DFT results

formula & space group & system & theory & remark & result \\
\hline
Sr4PS2Cl & I4/mmm & - & r2SCAN+rVV10 & - & calculated least direct gap 1.49 eV \\
Er6Ni2Ga & Immm & - & DFT-r2SCAN & - & colour CIELAB (L*) 79; colour CIELAB (a*) 0.00; colour CIELAB (b*) 5; colour CIELAB (C*) 5 \\
Ba3Ti2S7 & Cmmm & - & DFT-HSE06 & - & calculated least direct gap 0.62 eV; calculated band gap with spin-orbit coupling 0.58 eV; calculated least direct gap with spin-orbit coupling 0.58 eV \\
Ho(SeO3)Cl & Pnma & - & DFT-r2SCAN & - & hole mass (along a) 2.6 m_e; hole mass (along c) 3.9 m_e; hole mass (along b) 8.2 m_e \\
Ti6Ir5Pt & C2/m & Mössbauer hyperfine parameters of 193Ir & DFT-r2SCAN & - & mean isomer shift against Ir metal 1.22 mm/s \\
Rb2B2Se7 & C2/c & - & r2SCAN+rVV10 & - & mean Bader basin volume (Rb) 28.4 Å³; mean Bader basin volume (B) 6.4 Å³; mean Bader basin volume (Se) 33.0 Å³ \\
K2TlNpTe4 & P2/m & - & r2SCAN+rVV10 & - & sizes of spin moments (with spin-orbit coupling, Np) 3.33 μB \\
NbNiGe & I4/mmm & - & DFT-r2SCAN & - & colour CIELAB (L*) 78; colour CIELAB (a*) 1; colour CIELAB (b*) -1; colour CIELAB (C*) 1 \\
CaLaRh2Ga4 & Amm2 & - & DFT-r2SCAN & - & unscreened plasma energy of free electrons 4.12 eV; least unscreened plasma energy over polarisations 3.78 eV; lowest plasmon 13.74 eV; plasmonic quality −ε1/ε2 at 633 nm 0.16; sunlight absorbed by an opaque piece 41 %; daylight through a 10 nm film 31 % \\
Mn2O3 & P-1 & - & r2SCAN+U & - & electrons per atom (filled shells, Mn 3d) 4.9; band centre from the valence band top (filled shells, Mn 3d) -3.89 eV; electrons per atom (filled shells, O 2p) 5.1; band centre from the valence band top (filled shells, O 2p) -3.80 eV \\
CrZrSe3 & R-3 & - & DFT-HSE06 & - & calculated band gap 0.00 eV \\
NiCu & Pmmn & - & DFT-r2SCAN & - & log moment slope with log volume 1.91; hydrostatic bulk modulus 188 GPa \\
Cs2TlPuBr6 & Pmmn & - & r2SCAN+U & - & site moments (Pu) 4.79 μB \\
Na2FeF5 & C2/c & - & DFT-HSE06 & - & calculated least direct gap 4.98 eV \\
SrPtGe2Si & I4mm & - & DFT-HSE06 & - & calculated band gap 0.00 eV \\
K2CaCuBr5 & Cmc21 & - & r2SCAN+rVV10 & - & electron mass (along a) 0.28 m_e; electron mass (along c) 0.36 m_e; electron mass (along b) 0.47 m_e \\
Cs2RaAm2O7 & I4/mmm & - & DFT-r2SCAN & - & mean Bader basin volume (Cs) 34.1 Å³; mean Bader basin volume (Ra) 25.6 Å³; mean Bader basin volume (Am) 14.5 Å³; mean Bader basin volume (O) 14.7 Å³ \\
Mg4CuAg3 & P4/mmm & - & DFT-r2SCAN & - & mean Bader charge (Mg) 1.55 e; mean Bader charge (Cu) -1.62 e; mean Bader charge (Ag) -1.53 e \\
Rb2GaAs2 & P21/c & - & r2SCAN+rVV10 & - & electron density of states mass 0.98 m_e; effective density of conduction states at 300 K 2.4e+19 per cm³; distance to the next conduction band 0.01 eV; hole mass 1.7 m_e; hole density of states mass 2.4 m_e; effective density of valence states at 300 K 9.6e+19 per cm³ \\
MnRuIr3 & C2/m & - & DFT-r2SCAN & - & mean Bader basin volume (Mn) 9.6 Å³; mean Bader basin volume (Ru) 13.1 Å³; mean Bader basin volume (Ir) 15.6 Å³ \\
Y5Pd4Zn & P4/mmm & - & DFT-r2SCAN & - & mean Bader basin volume (Y) 15.9 Å³; mean Bader basin volume (Pd) 27.7 Å³; mean Bader basin volume (Zn) 26.2 Å³ \\
HgNpSnI6 & P312 & - & r2SCAN+rVV10 & - & magnetic moment 0.00 μB per atom \\
NbB & Pnma & - & DFT-r2SCAN & - & electrons per atom (filled shells, Nb 4d) 4.1; band centre from the Fermi level (filled shells, Nb 4d) -3.03 eV; electrons per atom (filled shells, B 2p) 2.5; band centre from the Fermi level (filled shells, B 2p) -4.25 eV \\
Ta3FeRu2 & Cmmm & - & DFT-r2SCAN & - & volume 15.3 Å³ per atom \\
HoRh2Si2 & I4/mmm & - & DFT-r2SCAN & - & reflectance (450 nm) 42 %; reflectance (550 nm) 55 %; reflectance (633 nm) 57 %; reflectance (650 nm) 58 % \\
CrHfSe4 & P2/m & - & r2SCAN+rVV10 & - & resistivity times mean free path along worst axis 42.7 ×10⁻¹⁶ Ω m²; spin polarisation of current 17 % \\
ScZnGaSn & Pmmm & - & DFT-r2SCAN & - & bulk modulus 77 GPa \\
C10H13CuN3O7 & P-1 & - & r2SCAN+rVV10 & - & formation energy -0.52 eV per atom \\
LaZn2Ge2 & P4/nmm & - & DFT-r2SCAN & - & bulk modulus 79 GPa \\
MoRh5In4 & P4/mmm & - & DFT-r2SCAN & - & width of hyperbolic range 0.00 eV; mean interband ε2 from 800 to 2500 nm 36 \\
Ba2Cu3Au & Fmmm & - & DFT-r2SCAN & metallic, and in good metals electrons carry most of the heat & bulk over shear modulus 2.23; longitudinal sound speed 3.23 km/s; transverse sound speed 1.71 km/s; mean sound speed 1.91 km/s; Debye temperature 193 K; minimum lattice thermal conductivity 0.43 W/(m K) \\
C10H9ClN2O & P-1 & - & r2SCAN + spin-orbit coupling & - & valence spin splitting 0.00 meV; valence spin splitting coefficient α 0.00 eV Å; conduction spin splitting 0.00 meV; conduction spin splitting coefficient α 0.00 eV Å \\